DFT results

Formula  Space group  Functional  Result
cubic AgGeLaSr  F-43m  WC  mean atomic volume 27 Å³ per atom
MgCdSnS3  Cm  r2SCAN+D3(BJ)-ATM  calculated E_gap 0.9 eV